1. hexagonal GaZnSr (11-20) surface (P63/mmc), 9.1 Å thick film: HSE06 calculated E_g 0.00 eV
2. CsInBr2 (C2/c), (001) surface, 16.7 Å film: sX-LDA calculated E_g 2.53 eV
3. Co2Pd2Ni5 (C2/m): HSE06 (remark: doubtful: it relaxed to a cell whose proportions differ from the given one's by over 8%) calculated E_g 0.00 eV
4. orthorhombic ordered Cd0.5Zn0.5S (110) surface (Pmn21), 3.4 Å thick film: HSE06 calculated E_g 3.39 eV
5. orthorhombic Cd2MgSSe2 (Immm): HSEsol calculated E_g 0.97 eV
6. MoAlSb (I4mm), (100) surface, 8.6 Å film: HSEsol calculated E_g 0.00 eV
7. trigonal GaInPt4Y2 (10-10) surface (P-3m1), 7.7 Å thick film: r²SCAN calculated E_g 0.00 eV
8. tetragonal K2Rb2OBr2 (I4/mmm): HSE06 calculated E_g 2.15 eV